Computed values

compound; space group; system; theory; remark; formation energy [eV per atom]
Sc2N; I41/amd; -; DFT-r2SCAN; -; -1.43
CaPtPdIn; F-43m; -; DFT-r2SCAN; -; -0.73
Al₂ScAg₃O₆; C2/m; -; PBEsol+D3(BJ); -; -2.11
Al₅Cu₃NiCo; P4mm; -; DFT-HSE06; doubtful: it includes the strain energy of another functional's geometry; -0.40
TiHfWS₆; P312; -; DFT (LDA); doubtful; -1.13
Rh2Zn4GeSi; P-6m2; -; DFT-HSE06; doubtful: it includes the strain energy of another functional's geometry; -0.48
Cd₄Mg₂Te₃Se₃; P1; -; r2SCAN+rVV10; doubtful: it includes the strain energy of another functional's geometry; -0.81
In₄MgLiSr₆; C2/m; -; DFT-HSE06; -; -0.33
Au₂NaK₃As₂; Pm; -; DFT-HSE06; -; -0.54
Sc5SiTe5; C2/m; -; r2SCAN+SOC; doubtful: it includes the strain energy of another functional's geometry; -1.31
Ga₂Cu₃Y₂; C2/m; -; WC; doubtful: it includes the strain energy of another functional's geometry; -0.45
Mn3Ga2Al2; C2/m; -; DFT-PBEsol; -; -0.14
In₄Ga₂AsSb₅; Pmm2; -; DFT-r2SCAN; -; -0.25
Hf₂Se₃; R3̄; -; DFT-HSE06; doubtful: it includes the strain energy of another functional's geometry; -1.42
KAlS2; C2/c; -; MS-PBEl; doubtful: it includes the strain energy of another functional's geometry; -1.36
MnMoSc₂; P4mm; -; DFT-PBEsol; -; 0.02
BiSrF₅; C2/c; -; vdW-DF3-opt2; doubtful: it includes the strain energy of another functional's geometry; -3.20
Ge₂SnF₈; C2/m; 2D slab, 1-layer-thick film; r2SCAN+rVV10+SOC; -; -2.38
CuAu₄; I4/m; -; DFT-r2SCAN; doubtful: it includes the strain energy of another functional's geometry; 0.01
Fe3As; P63/mmc; -; BEEF-vdW; doubtful: it includes the strain energy of another functional's geometry; -0.02
Pd₇Sc₃; C2/m; -; DFT-PBEsol; -; -0.90
InGe₃; I4/mmm; -; PET-MAD-S 1.6 (machine-learned potential); -; 0.46
CrGdO₃; Pnma; -; DFT-HSE06; "not the ground state; doubtful: it includes the strain energy of another functional's geometry"; -3.01
HfCu₂Se₃; C2/m; -; MACE-MPA-0 (machine-learned potential); -; -0.74
In₂SeS₄; C2/m; -; DFT (LDA); doubtful: it includes the strain energy of another functional's geometry; -0.44
Nb3B2; P4/mbm; -; r2SCAN+SOC; doubtful: it includes the strain energy of another functional's geometry; -0.72
Pt₂LaGe; Pnma; -; vdW-DF3-opt2; doubtful: it includes the strain energy of another functional's geometry; -0.98
Sn₆Cu₃Co; P2₁/c; -; optPBE-vdW; doubtful: it includes the strain energy of another functional's geometry; 0.07
TiHfS₄; C2/m; 2D slab, 1-layer-thick film; r2SCAN+D3(BJ); -; -1.64
CuAu₅Mg₄; P4/mmm; -; PET-OMat-S (machine-learned potential); -; -0.51
In₂PSb; Ima2; -; DFT-r2SCAN; -; -0.25
Al₄In₄Se₃S₅; Pm; -; r2SCAN+rVV10; -; -0.84